Sn3Se4 (R-3m) by HSE06 hybrid DFT → D(E) averaged from about 0.4 eV below to about 0.4 eV above E_F 0.373 states/eV per atom
Pt₂BiSbSe₂ (Pm) by TPSS (remark: doubtful: the average over energy may be far from the value at the Fermi level itself, and can even change the other way) → D(E) averaged from about 0.4 eV below to about 0.4 eV above E_F 0.446 states/eV per atom
Ta₂Mo₅C₃N₄ (P6̄m2), boron dopant on a carbon site (BC) (next to 3 Mo and 3 Ta), with 11.1% boron by GGA-PBEsol → D(E) averaged from about 0.4 eV below to about 0.4 eV above E_F 0.429 states/eV per atom
Sr3ZrAl2O9 (P-3m1), Sn substituting for Al, 1 in 4 by r2SCAN meta-GGA → D(E) averaged from about 0.4 eV below to about 0.4 eV above E_F 0.499 states/eV per atom
Sc6P2Te3S (P-1), N substituting for P, 1 in 6 by DFT-LDA → D(E) averaged from about 0.4 eV below to about 0.4 eV above E_F 0.450 states/eV per atom
Sc₄GeAsTe₂ (P2/m), neutral vacant scandium site (VSc) (next to 2 As, 1 Ge and 3 Te), 32-atom supercell by GGA-PBEsol → D(E) averaged from about 0.4 eV below to about 0.4 eV above E_F 0.254 states/eV per atom
tantalum tungsten nitride (Ta₂WN₃) (P3) by r2SCAN-L → D(E) averaged from about 0.4 eV below to about 0.4 eV above E_F 0.384 states/eV per atom
YbCo2 (Fd-3m), neutral Yb vacancy, 24-atom cell by GGA-PBEsol (remark: doubtful) → D(E) averaged from about 0.4 eV below to about 0.4 eV above E_F 2.699 states/eV per atom, net spin magnetisation per cell 22.66 μB
Li2PdSb (F-43m), neutral Li vacancy (next to 4 Li and 4 Sb), 32-atom cell by vdW-DF3-opt1 → D(E) averaged from about 0.4 eV below to about 0.4 eV above E_F 0.340 states/eV per atom
hafnium germanide (Hf₅Ge₃) (P6₃/mcm), titanium dopant on a hafnium site (TiHf) (15-fold site), 1 of 20 replaced by r2SCAN meta-GGA → D(E) averaged from about 0.4 eV below to about 0.4 eV above E_F 0.482 states/eV per atom
W3Mo3RuIr (R3) by GGA-PBEsol → D(E) averaged from about 0.4 eV below to about 0.4 eV above E_F 1.001 states/eV per atom
Ru₂CoNi₃Al₆ intermetallic (P3m1) by DFT-LDA → D(E) averaged from about 0.4 eV below to about 0.4 eV above E_F 0.509 states/eV per atom
Ru7Ir3 (P-6m2) by r2SCAN meta-GGA → D(E) averaged from about 0.4 eV below to about 0.4 eV above E_F 0.853 states/eV per atom
zirconium titanium selenide (ZrTiSe₄) (P2/m), sodium dopant on a titanium site (NaTi), with 12.5% sodium by SCAN+rVV10 → D(E) averaged from about 0.4 eV below to about 0.4 eV above E_F 0.262 states/eV per atom
Rh2Al5 (P63/mmc), Zn substituting for Rh (12-fold site), 1 in 8 by HSE06 hybrid DFT → D(E) averaged from about 0.4 eV below to about 0.4 eV above E_F 0.211 states/eV per atom
ruthenium nickel silicide (RuNi₃Si₈) (Fmmm), indium dopant on a silicon site (InSi), 1 of 16 replaced by optB88-vdW → D(E) averaged from about 0.4 eV below to about 0.4 eV above E_F 0.269 states/eV per atom
titanium manganese telluride (Ti₂MnTe₆), sheet by HSE06 hybrid DFT → D(E) averaged from about 0.4 eV below to about 0.4 eV above E_F 0.234 states/eV per atom, spin polarization near the Fermi level 46.54 %, highest spin moment of any atom 4.142 μB
Hf₃Zr₃CoAlIn (P6̄) by mBEEF → D(E) averaged from about 0.4 eV below to about 0.4 eV above E_F 0.968 states/eV per atom, enthalpy of mixing ΔH_mix from the P6̄2m end members Hf₃Zr₃CoIn₂ and Hf₃Zr₃CoAl₂ -0.003 meV per atom
YRh4Si2 (P42/mnm), In substituting for Si, 1 in 8 by HSE06 hybrid DFT → D(E) averaged from about 0.4 eV below to about 0.4 eV above E_F 0.431 states/eV per atom
Ni3AuIn8 (Ibam) by r2SCAN meta-GGA → D(E) averaged from about 0.4 eV below to about 0.4 eV above E_F 0.447 states/eV per atom
zirconium platinum silicide (ZrPtSi₂) (P2₁/m), neutral silicon self-interstitial (Siᵢ), 32-atom supercell by r2SCAN+D3(BJ)-ATM+SOC → D(E) averaged from about 0.4 eV below to about 0.4 eV above E_F 0.298 states/eV per atom
MgMoPt₆ intermetallic (P4/mmm), indium dopant on a magnesium site (InMg), 1 of 4 replaced by r2SCAN meta-GGA → D(E) averaged from about 0.4 eV below to about 0.4 eV above E_F 0.665 states/eV per atom
zirconium tantalum silicide (Zr₂TaSi₂) (P4/mbm), bismuth dopant on a silicon site (BiSi), with 25% bismuth by GGA-PBEsol (remark: doubtful: the average over energy may be far from the value at the Fermi level itself, and can even change the other way) → D(E) averaged from about 0.4 eV below to about 0.4 eV above E_F 0.447 states/eV per atom
calcium silver aluminum sulfide (CaAg₂AlS₄) (I4̄2m), neutral vacant aluminum site (VAl), 32-atom supercell by GGA-PBEsol → D(E) averaged from about 0.4 eV below to about 0.4 eV above E_F 0.333 states/eV per atom
Nb₃Au intermetallic (P4/mmm) by MS-PBEl → D(E) averaged from about 0.4 eV below to about 0.4 eV above E_F 0.890 states/eV per atom
PtCuAl₆ intermetallic (P4/mmm) by GGA-PBEsol → D(E) averaged from about 0.4 eV below to about 0.4 eV above E_F 0.359 states/eV per atom
cobalt nickel germanide (CoNi₁₃Ge₂) (P6̄m2) by GGA-PBEsol → D(E) averaged from about 0.4 eV below to about 0.4 eV above E_F 1.294 states/eV per atom, spin polarization near the Fermi level -40.91 %, highest spin moment of any atom 1.816 μB
RhNiSi3Ge (Pm) by r2SCAN meta-GGA → D(E) averaged from about 0.4 eV below to about 0.4 eV above E_F 0.220 states/eV per atom, enthalpy of mixing ΔH_mix from the R3̄m end members RhNiSi₄ and RhNiGe₄ 20.72 meV per atom
CsCl-type PdIn, platinum dopant on a palladium site (PtPd), 1 of 16 replaced by r2SCAN meta-GGA → D(E) averaged from about 0.4 eV below to about 0.4 eV above E_F 0.323 states/eV per atom
TaW₃SSe₇ (Cm), neutral vacant selenium site (VSe) (site 6 of 7), 24-atom supercell by GFN1-xTB (tight binding) (remark: doubtful: the cells may differ in a second way, such as a distortion that only some of them made, so their differences needn't come from the stated change) → D(E) averaged from about 0.4 eV below to about 0.4 eV above E_F 0.262 states/eV per atom
Pt₂Ni₃CuAl₆ intermetallic (Amm2), iron dopant on a platinum site (FePt) (next to 8 Al, 1 Cu, 1 Ni and 4 Pt), 1 of 4 replaced by DFT-LDA → D(E) averaged from about 0.4 eV below to about 0.4 eV above E_F 0.356 states/eV per atom, spin polarization near the Fermi level 4.11 %, net spin magnetisation per cell 0.736 μB, highest spin moment of any atom 0.732 μB
Ba₂Au₄Ga₃Sn intermetallic (P4̄m2), neutral vacant barium site (VBa), 30-atom supercell by HISS → D(E) averaged from about 0.4 eV below to about 0.4 eV above E_F 0.358 states/eV per atom